First-principles data

Formula & Symmetry & Case & Theory & Remark & Result \\
\hline
GaIn$_6$N$_7$ & Imm2, No. 44 & - & HSE06 & - & theoretical widest gap in the density of states around E$_F$ 0.703 eV; theoretical energy gap between occupied and unoccupied states 0.703 eV \\
V & Im$\bar{3}$m, No. 229 & (001)-oriented surface, 5.9 Å thick film & r²SCAN+rVV10 & doubtful & DOS near E$_F$ (about ±0.2 eV) 1.274 states/eV per atom; spin polarization ratio near the Fermi energy 39.13 %; largest local magnetic moment (spin contribution) 1.309 μB \\
chalcopyrite SnZnP$_2$ & - & Rh$_\text{Zn}$ center, 1-in-10 replacement & PBEsol & - & substitutional energy 0.87 eV \\
FeAs$_4$ & C2/m, No. 12 & - & r²SCAN & - & theoretical minimum direct band gap 0.494 eV \\
In$_4$Mg$_7$Ca$_3$ & P$\bar{1}$, No. 2 & Ca$_\text{Mg}^{0}$ center (next to 2 Ca, 3 In and 5 Mg), 28-atom supercell, elemental reference states & TM & doubtful: it includes the strain energy of another functional's geometry & E$_f$ 0.20 eV \\
PtKF$_6$ & R$\bar{3}$m, No. 166 & - & r²SCAN & - & lattice constant a 7.505 angstrom; c 7.282 angstrom; theoretical density 4.883 g/cm3; mean NN distance 2.012 angstrom; minimum distance between any two atoms 1.898 angstrom \\
Cu$_2$PtCo & I$\bar{4}$m2, No. 119 & (100)-oriented surface, 7.4 Å thick film & r²SCAN & - & electron work function 4.75 eV \\
Fe$_2$Si & P$\bar{3}$m1, No. 164 & Ir$_\text{Fe}$ center (next to 2 Fe and 6 Si), 1-in-24 replacement & PBEsol & - & lattice constant a 3.899 angstrom; c 4.813 angstrom; doped-site bond distance d$_{avg}$, averaged over the 8 nearest neighbours 2.491 angstrom; volumetric strain based on volume per atom 1.595 % \\
Al$_5$PAsSb$_3$ & Imm2, No. 44 & (010)-oriented surface, 8.4 Å thick film & PBEsol & - & ionization potential 4.85 eV \\
BaIrGa2 & R-3m & (10-10) surface, 12.3 Å film & HISS & doubtful: it includes the strain energy of another functional's geometry & specific surface energy 1.15 J/m² \\
Cu$_4$AgTi$_3$ & Pmm2, No. 25 & Ni$_\text{Ag}$ center, 1-in-4 replacement & SG4 & - & DOS near E$_F$ (about ±0.4 eV) 0.838 states/eV per atom \\
Al$_{12}$W & Im$\bar{3}$, No. 204 & Ir$_\text{W}$ center, 1-in-4 replacement & HSE06 & doubtful & DOS near E$_F$ (about ±0.4 eV) 0.236 states/eV per atom \\
LiN$_3$ & R$\bar{3}$m, No. 166 & (11$\bar{2}$0)-oriented surface, 4.9 Å thick film & r²SCAN & - & ionization potential 6.02 eV \\
AlIn$_2$NP$_2$ & Imm2, No. 44 & (100)-oriented surface, 9.4 Å thick film & LDA & - & electron affinity 4.56 eV \\
SrPuO4 & R-3m & (11-20) surface, 7.8 Å film & MS-B86bl & doubtful & DOS near E$_F$ (about ±0.2 eV) 0.483 states/eV per atom; spin polarization ratio near the Fermi energy 100 % \\
BaMg2P2O8 & R-3 & As substituting for P, 12.5% As & HSE06 & - & theoretical widest gap in the density of states around E$_F$ 6.972 eV; theoretical energy gap between occupied and unoccupied states 6.972 eV \\